1. pristine (0001) face of the α polymorph of Al2O3, ordered monolayer of the phosphonic acid C11H25O3P (R-PO(OH)2 → RPO3H* + H*, R = undecyl, H* on a surface anion): optB88-vdW on rev-vdW-DF2 geometries (remark: not checked against measurements; a small difference, which magnifies errors; at one density or more, protons moved, so the layer isn't quite the equation's product; at one density or more, includes a rearrangement of the surface) grafting energy per additional molecule between grafting densities of 2.56 and 3.41 nm⁻² (negative = favourable) -3.0 eV, grafting energy per additional molecule between grafting densities of 3.41 and 5.11 nm⁻² (negative = favourable) -4.6 eV
2. amorphous HfO2 with 6.7 OH per nm², inhibitor layer of ethanol (bound by EtOH + OH* → C2H5O* + H2O), 1.19 nm² cell: r2SCAN+rVV10 (remark: this method missed its lab check on layers' densities and losses; one patch of a glass that a learned potential made) ΔE per molecule added, θ = 0 → 0.8 nm⁻² -0.17 eV, ΔE per molecule added, θ = 0.8 → 1.7 nm⁻² -0.21 eV, ΔE per molecule added, θ = 1.7 → 2.5 nm⁻² -0.16 eV, ΔE per molecule added, θ = 2.5 → 3.3 nm⁻² -0.12 eV, ΔE per molecule added, θ = 3.3 → 4.2 nm⁻² -0.09 eV, ΔE per molecule added, θ = 4.2 → 5 nm⁻² -0.12 eV
3. bare rutile SnO2(110), ordered monolayer of the phosphonic acid C18H39O3P (R-PO(OH)2 → RPO3H* + H*, R = octadecyl, H* on a surface anion): rev-vdW-DF2 (remark: not checked against measurements; sensitive to the slab's thickness; a small difference, which magnifies errors; at one density or more, a proton has passed between the heads, so the equation gives their average form; at one density or more, protons moved, so the layer isn't quite the equation's product) grafting energy per additional molecule between grafting densities of 2.33 and 3.11 nm⁻² (negative = favourable) -3.5 eV
4. bare Pt(111) slab, inhibitor layer of acetylacetone (enol) (bound by Hacac → C5H7O2* + ½ H2), 1.67 nm² cell: optB88-vdW//r2SCAN+rVV10 (remark: r2SCAN+rVV10 missed its lab check on layers' densities and losses; the first product reacted further) ΔE per molecule added, θ = 0 → 0.6 nm⁻² -1.07 eV, ΔE per molecule added, θ = 0.6 → 1.2 nm⁻² -1.07 eV, ΔE per molecule added, θ = 1.2 → 1.8 nm⁻² -1.00 eV, ΔE per molecule added, θ = 1.8 → 2.4 nm⁻² -0.80 eV, ΔE per molecule added, θ = 2.4 → 3 nm⁻² -0.27 eV
5. bare (100) face of TiN, inhibitor layer of butanethiol (bound by BuSH → C4H9S* + ½ H2), 1.78 nm² cell: rev-vdW-DF2//r2SCAN+rVV10 (remark: r2SCAN+rVV10 missed its lab check on layers' densities and losses; its electronic state is in doubt) ΔE per molecule added, θ = 3.9 → 4.5 nm⁻² -1.40 eV, ΔE per molecule added, θ = 4.5 → 5 nm⁻² -1.25 eV, ΔE per molecule added, θ = 5 → 5.6 nm⁻² -0.77 eV, ΔE per molecule added, θ = 5.6 → 6.2 nm⁻² -0.04 eV
6. bare Mo(110) slab, inhibitor layer of CF3COOH (bound by CF3COOH → C2OF3* + O* + ½ H2), 1.54 nm² cell: rev-vdW-DF2//r2SCAN+rVV10 (remark: r2SCAN+rVV10 missed its lab check on layers' densities and losses; the first product reacted further) ΔE per molecule added, θ = 3.9 → 4.6 nm⁻² -1.07 eV
7. unmodified copper (111), ordered monolayer of the thiol C6H5F9S (R-SH → RS* + ½ H2, R = 1H,1H,2H,2H-perfluorohexyl): BEEF-vdW on rev-vdW-DF2 geometries (remark: not checked against measurements; without the metal adatoms that real thiolates bind; a small difference, which magnifies errors) grafting energy per additional molecule between grafting densities of 2.60 and 3.04 nm⁻² (negative = favourable) -2.1 eV, grafting energy per additional molecule between grafting densities of 3.04 and 3.64 nm⁻² (negative = favourable) -1.2 eV
8. a-Si3N4 surface bearing 4.3 NH2 groups and 4.3 NH groups per nm², inhibitor layer of octylphosphonic acid (bound by OctPO3H2 + NH2* → PC8H18O3* + NH3), 1.16 nm² cell: rev-vdW-DF2//r2SCAN+rVV10 (remark: r2SCAN+rVV10 missed its lab check on layers' densities and losses; one patch of a glass that a learned potential made; the slab has a lower form) ΔE per molecule added, θ = 0 → 0.9 nm⁻² -1.72 eV, ΔE per molecule added, θ = 0.9 → 1.7 nm⁻² -2.26 eV, ΔE per molecule added, θ = 1.7 → 2.6 nm⁻² -1.50 eV, ΔE per molecule added, θ = 2.6 → 3.4 nm⁻² -1.05 eV, ΔE per molecule added, θ = 3.4 → 4.3 nm⁻² -1.47 eV